First-principles data

| compound | theory | remark | result |
|---|---|---|---|
| Fe0.72B0.16Zr0.12 metallic glass | r²SCAN | a learned potential made the glass | dens. 7.274 g/cm3; mean coordination 12.2; bond length (mean) 2.573 angstrom; ΔEf 0.00287 eV/atom |
| amorphous hafnium zirconium aluminum silicon oxynitride (Hf0.68Zr0.17Al0.1Si0.05O0.78N0.78) | r²SCAN+rVV10 | a learned potential made the glass | dens. 8.454 g/cm3; Young's modulus 162 GPa; avg. CN of cations 5.66; bond length (mean) 2.106 angstrom; ΔEf -2.60 eV/atom |
| amorphous Ta94Ti6 oxide | r²SCAN+rVV10 | a learned potential made the glass | dens. 7.280 g/cm3; Young's modulus 88.0 GPa; avg. CN of cations 5.64; bond length (mean) 1.956 angstrom; ΔEf -3.03 eV/atom |
| amorphous Fe78P22 | r²SCAN | a learned potential made the glass | dens. 7.092 g/cm3; mean coordination 12.2; bond length (mean) 2.563 angstrom; ΔEf -0.128 eV/atom |
| amorphous tin indium oxide (In/(Sn+In) = 0.28) | r²SCAN+rVV10 | a learned potential made the glass | dens. 6.695 g/cm3; Young's modulus 121 GPa; avg. CN of cations 5.90; bond length (mean) 2.098 angstrom; ΔEf -1.75 eV/atom |
| a-Si0.89Ba0.11Ox | r²SCAN+rVV10 | a learned potential made the glass | dens. 2.683 g/cm3; Young's modulus 54.6 GPa; avg. CN of cations 4.32; bond length (mean) 1.837 angstrom; ΔEf -3.01 eV/atom |
| a-Sn0.68Ge0.19In0.13Ox | r²SCAN+rVV10 | a learned potential made the glass | dens. 6.238 g/cm3; Young's modulus 121 GPa; avg. CN of cations 5.62; bond length (mean) 2.038 angstrom; ΔEf -1.74 eV/atom |
| amorphous boron aluminum silicon oxynitride (B0.47Al0.33Si0.2O0.718N0.588) | r²SCAN+rVV10 | a learned potential made the glass | dens. 2.500 g/cm3; Young's modulus 119 GPa; avg. CN of cations 3.58; bond length (mean) 1.639 angstrom; ΔEf -1.96 eV/atom |
| amorphous In58Si23Sn13Ga6 oxide | r²SCAN+rVV10 | a learned potential made the glass | dens. 5.743 g/cm3; Young's modulus 99.3 GPa; avg. CN of cations 5.28; bond length (mean) 2.043 angstrom; ΔEf -2.08 eV/atom |
| Ni0.82W0.18 metallic glass | r²SCAN | a learned potential made the glass | dens. 11.70 g/cm3; mean coordination 12.2; bond length (mean) 2.519 angstrom; ΔEf 0.119 eV/atom |
| a-S0.49Sb0.37Ge0.14 | r²SCAN+rVV10 | a learned potential made the glass | dens. 4.233 g/cm3; Young's modulus 23.9 GPa; mean coordination 2.68; bond length (mean) 2.505 angstrom; ΔEf -0.148 eV/atom |
| a-In0.56Hf0.28Zn0.16Ox | r²SCAN+rVV10 | a learned potential made the glass | dens. 7.525 g/cm3; Young's modulus 108 GPa; avg. CN of cations 5.62; bond length (mean) 2.120 angstrom; ΔEf -2.37 eV/atom |